Calculated properties

When a neutral cadmium vacancy (site 3 of 4) in orthorhombic Mg2Cd4SeTe5 in Pmm2, #25 (simulation box of 24 atoms) is calculated with r²SCAN, the average nearest-neighbor outward relaxation at the defect site is -0.110 angstrom and the largest atomic shift in the host crystal is 0.175 angstrom.
When a neutral titanium vacancy in orthorhombic Ti2RuPt5 in Pbam, #55 (simulation box of 32 atoms) is calculated with r²SCAN, the average nearest-neighbor outward relaxation at the defect site is -0.008 angstrom and the largest atomic shift in the host crystal is 0.075 angstrom.
We ran r²SCAN on a neutral hafnium vacancy in tetragonal HfRhNi2 in P4/mmm, #123 (simulation box of 32 atoms) and found that its average nearest-neighbor outward relaxation at the defect site is -0.078 angstrom and its largest atomic shift in the host crystal is 0.098 angstrom.
When a neutral germanium vacancy (next to 2 Ge and 2 Si) in orthorhombic ordered Ge0.4Si0.6 in Imma, #74 (simulation box of 50 atoms) is calculated with r²SCAN, the average nearest-neighbor outward relaxation at the defect site is -0.265 angstrom and the largest atomic shift in the host crystal is 0.402 angstrom.
When a neutral indium vacancy in monoclinic ordered In0.25Al0.75P0.75As0.25 in Cm, #8 (simulation box of 48 atoms) is calculated with r²SCAN, the average nearest-neighbor outward relaxation at the defect site is -0.067 angstrom and the largest atomic shift in the host crystal is 0.235 angstrom.
When a neutral gallium vacancy in tetragonal Ba3Ga2 in P4/mbm, #127 (simulation box of 40 atoms) is calculated with r²SCAN, the average nearest-neighbor outward relaxation at the defect site is 0.254 angstrom and the largest atomic shift in the host crystal is 0.323 angstrom.
We ran r²SCAN on a neutral copper vacancy in tetragonal CaNiCuSi2 in I-4m2, #119 (simulation box of 25 atoms) and found that its average nearest-neighbor outward relaxation at the defect site is -0.157 angstrom and its largest atomic shift in the host crystal is 0.184 angstrom.
When a neutral rhodium vacancy in tetragonal Ta2Nb5Rh in I4/mmm, #139 (simulation box of 32 atoms) is calculated with r²SCAN, the average nearest-neighbor outward relaxation at the defect site is -0.030 angstrom and the largest atomic shift in the host crystal is 0.041 angstrom.